DFT results

With r2SCAN meta-GGA, we obtain for indium-doped SiGe (F-43m) with a dopant concentration of 7.3×10²⁰ atoms/cm³ (3.12% of the germanium replaced) (ordered alloy, periodically repeated neutral dopants, lattice constants fixed at the undoped r2SCAN values, no SOC) (remark: the same calculation in HSE06 missed its lab check) a hole optical effective mass of 0.324 m_0 and an intraband plasma frequency of 1.77 eV.

With LAK on r2SCAN geometries, we obtain for Si (Fd-3m) with Ga on 3.12% of the Si sites (1.5×10²¹ cm⁻³) (periodic array of neutral dopants, at the undoped r2SCAN lattice, no spin-orbit coupling) (remark: the same calculation in HSE06 missed its lab check) a hole optical effective mass of 0.406 m_0 and an intraband plasma frequency of 2.29 eV.

Calculations on gallium-doped SiGe (F-43m) with a dopant concentration of 7.3×10²⁰ atoms/cm³ (3.12% of the germanium replaced) (ordered alloy, periodically repeated neutral dopants, lattice constants fixed at the undoped r2SCAN values, no SOC) with LAK on r2SCAN geometries (remark: the same calculation in HSE06 missed its lab check) yield a hole optical effective mass of 0.335 m_0 and an intraband plasma frequency of 1.74 eV.

With TASK on r2SCAN geometries, we obtain for Si:Al (Fd-3m, [Al] = 7.7×10²⁰ cm⁻³, 1.56% of Si sites) (neutral dopants on a regular lattice, r2SCAN cell of the dopant-free crystal, SOC off) (remark: the same calculation in HSE06 missed its lab check) a hole optical effective mass of 0.340 m_0 and an intraband plasma frequency of 1.77 eV.

Calculations on 2H-MoS2 (P63/mmc) with Nb on 12.5% of the Mo sites (2.3×10²¹ cm⁻³) (bulk layered crystal, periodic array of neutral dopants, at the undoped r2SCAN+rVV10 lattice, no spin-orbit coupling) with HSE06 on r2SCAN+rVV10 geometries (remark: this method missed its lab check; the band is ill-defined at some k-points) yield a hole optical effective mass of 0.828 m_0 and an intraband plasma frequency of 1.96 eV.

With r2SCAN meta-GGA, we obtain for gallium-doped SiGe (F-43m) with a dopant concentration of 2.2×10²⁰ atoms/cm³ (0.926% of the germanium replaced) (ordered alloy, periodically repeated neutral dopants, lattice constants fixed at the undoped r2SCAN values, no SOC) (remark: the same calculation in HSE06 missed its lab check) a hole optical effective mass of 0.290 m_0 and an intraband plasma frequency of 1.02 eV.

With TASK on r2SCAN+rVV10 geometries, we obtain for Nb-doped 2H-MoSe₂ (P63/mmc, 12.5% of Mo sites substituted, 2.0×10²¹ cm⁻³) (layered bulk crystal, periodic neutral dopants, pristine r2SCAN+rVV10 cell, no SOC) (remark: the same calculation in HSE06 missed its lab check; the sampled k-points may miss some valleys) a hole optical effective mass of 1.04 m_0 and an intraband plasma frequency of 1.63 eV.

With LAK on r2SCAN+rVV10 geometries, we obtain for Nb-doped 2H-MoS₂ (P63/mmc) with 4.17% of Mo sites substituted (7.7×10²⁰ cm⁻³) (layered bulk crystal, periodic neutral dopants, pristine r2SCAN+rVV10 cell, no SOC) (remark: the same calculation in HSE06 missed its lab check) a hole optical effective mass of 0.881 m_0 and an intraband plasma frequency of 1.10 eV.

Calculations on boron-doped 3C-SiC (F-43m) with [B_Si] = 4.5×10²⁰ cm⁻³ (0.926% of that sublattice) (neutral dopants on a regular lattice, r2SCAN cell of the dopant-free crystal, SOC off) with r2SCAN meta-GGA (remark: the same calculation in HSE06 missed its lab check) yield a hole optical effective mass of 0.705 m_0 and an intraband plasma frequency of 0.936 eV.

With TASK on r2SCAN geometries, we obtain for In-doped Si₃Ge (P-4m2, 0.694% of Si sites substituted, 2.5×10²⁰ cm⁻³) (ordered alloy, periodic array of neutral dopants, site beside 2 Si and 2 Ge, at the undoped r2SCAN lattice, site symmetry mm2, no spin-orbit coupling) (remark: the same calculation in HSE06 missed its lab check; another form is close in energy, and other methods may prefer it) a hole optical effective mass of 0.303 m_0 and an intraband plasma frequency of 1.07 eV.

Calculations on B-substituted 4H-SiC (P63mc, 6.25% of Si atoms replaced, dopant density 3.0×10²¹ cm⁻³) (uncharged dopants in a regular array, each on a hexagonal site next to 4 carbon atoms, r2SCAN lattice as before doping, 3m symmetry at the dopant, SOC ignored) with HSE06 on r2SCAN geometries (remark: this method missed its lab check; another form is close in energy, and other methods may prefer it) yield a hole optical effective mass of 1.04 m_0 and an intraband plasma frequency of 2.00 eV.

With LAK on r2SCAN geometries, we obtain for B-doped Si₃Ge (P-4m2, 2.08% of Ge sites substituted, 2.5×10²⁰ cm⁻³) (ordered alloy, periodically repeated neutral dopants, lattice constants fixed at the undoped r2SCAN values, no SOC) (remark: the same calculation in HSE06 missed its lab check) a hole optical effective mass of 0.334 m_0 and an intraband plasma frequency of 1.02 eV.

Calculations on Nb-doped 2H-WSe₂ (P63/mmc) with 2% of W sites substituted (3.2×10²⁰ cm⁻³) (layered bulk crystal, periodic neutral dopants, pristine r2SCAN+rVV10 cell, no SOC) with r2SCAN on r2SCAN+rVV10 geometries (remark: the same calculation in HSE06 missed its lab check; the sampled k-points may miss some valleys) yield a hole optical effective mass of 0.882 m_0 and an intraband plasma frequency of 0.710 eV.

With r2SCAN on r2SCAN+rVV10 geometries, we obtain for Ta-doped 2H-WS₂ (P63/mmc) with 4.17% of W sites substituted (7.7×10²⁰ cm⁻³) (layered bulk crystal, periodic neutral dopants, pristine r2SCAN+rVV10 cell, no SOC) (remark: the same calculation in HSE06 missed its lab check) a hole optical effective mass of 0.810 m_0 and an intraband plasma frequency of 1.14 eV.

With HSE06 on r2SCAN geometries, we obtain for SiGe (F-43m) with Ga on 6.25% of the Ge sites (1.5×10²¹ cm⁻³) (ordered alloy, periodic array of neutral dopants, at the undoped r2SCAN lattice, no spin-orbit coupling) (remark: this method missed its lab check) a hole optical effective mass of 0.344 m_0 and an intraband plasma frequency of 2.42 eV.

With LAK on r2SCAN geometries, we obtain for F-43m SiGe with [B_Ge] = 1.5×10²¹ cm⁻³ (6.25% of Ge sites) (ordered alloy, periodically repeated neutral dopants, lattice constants fixed at the undoped r2SCAN values, no SOC) (remark: the same calculation in HSE06 missed its lab check) a hole optical effective mass of 0.369 m_0 and an intraband plasma frequency of 2.34 eV.

Calculations on P-4m2 Si₃Ge doped with 1.5×10²¹ cm⁻³ In (12.5% of the Ge sites) (ordered alloy, periodically repeated neutral dopants, lattice constants fixed at the undoped r2SCAN values, no SOC) with TASK on r2SCAN geometries (remark: the same calculation in HSE06 missed its lab check; the mass is rough, as the band is strongly mixed) yield a hole optical effective mass of 0.351 m_0 and an intraband plasma frequency of 2.43 eV.

Calculations on F-43m SiGe with [In_Si] = 1.5×10²¹ cm⁻³ (6.25% of Si sites) (ordered alloy, periodically repeated neutral dopants, lattice constants fixed at the undoped r2SCAN values, no SOC) with r2SCAN meta-GGA (remark: the same calculation in HSE06 missed its lab check; the mass is rough, as the band is strongly mixed) yield a hole optical effective mass of 0.357 m_0 and an intraband plasma frequency of 2.38 eV.